Crystal, Space group, System, expt., Theory, Remark, Result
TiCu4ZnAl2, P4/mmm, "Ga_Zn center, 1 of 4 replaced", -, hybrid DFT (HSE06), -, density of states N(E) averaged over approximately E_F ± 0.4 eV 0.314 states/eV per atom
MnSe, R-3m, "V_Mn^{×} center (7-fold site), Se-rich limit, 24-atom supercell", -, MS1, not the ground state; doubtful: it includes the strain energy of another functional's geometry, formation enthalpy -1.30 eV
CaTlSbCl6, P312, "(11-20) surface plane, 14.0 Å thick film", -, DFT-PBEsol, -, computed band gap E_g 2.93 eV
CdTe, Pmmn, "(100) surface plane, 11.5 Å thick film", CdTe (phase not stated): ionisation energy 5.78 eV (photothreshold), r2SCAN+SOC, -, IP 5.52 eV
HfTa2WC4, Cm, -, -, PET-OMat-S (machine-learned potential), -, Debye temperature from elastic constants 523.2 K
Ta8W, I4/mmm, "W_Ta^{×} center (14-fold site), calculated in a cell of 27 atoms", -, DFT (r2SCAN), -, average displacement of first-nearest-neighbor atoms away from the defect site -0.015 Å; largest host-atom relaxation distance 0.042 Å
ordered GaSe0.75S0.25, Cm, -, -, r2SCAN+D3(BJ), -, "unit-cell parameter a 16.05 Å; unit-cell parameter b 3.712 Å; c lattice constant 6.422 Å; density 4.795 g/cm^3; ⟨d_NN⟩ 2.405 Å; ∠(a, c) of the conventional cell 97.54 °"
Au4Ag3In2, -, "(001) film, ~8 Å thick, indexed on the ordered crystal's axes, outermost Ag replaced by Sn", -, hybrid DFT (HSE06), -, computed band gap E_g 0.00 eV
Zr2Co12GaSi6, Pm, dopants on nearby sites, -, DFT-PBEsol, -, computed energy gap between occupied and unoccupied states 0.000 eV
Mg2PtSn, P63/mmc, "(0001) surface, 12.6 Å film", -, rMS-RPBEl, doubtful, density of states N(E) averaged over approximately E_F ± 0.2 eV 0.306 states/eV per atom
Sc2Fe3Al, P6_3/mmc, -, -, DFT-PBEsol, -, enthalpy of formation -0.36 eV per atom
SrAgIn2, Cmcm, "Ag_In^{×} center, calculated in a cell of 32 atoms", -, optB88-vdW, -, density of states N(E) averaged over approximately E_F ± 0.4 eV 0.425 states/eV per atom
Ta7VC8, P-1, "B_C center (site 4 of 4), 1 of 16 replaced", -, N12, doubtful: it includes the strain energy of another functional's geometry, ΔE_sub -0.28 eV
KIrS2, R3m, "(11-20) surface, 9.2 Å film", -, HISS+SOC, -, computed smallest direct gap 1.787 eV
FrCdI3, C2/m, "(001) surface, 18.2 Å film", -, mBEEF, -, electron affinity 2.79 eV
In5GaP4As2, P3m1, "As_P^{×} center (site 2 of 4), calculated in a cell of 36 atoms", -, hybrid DFT (HSE06), -, computed largest eigenvalue gap in the neighborhood of the Fermi level 0.952 eV; computed energy gap between occupied and unoccupied states 0.952 eV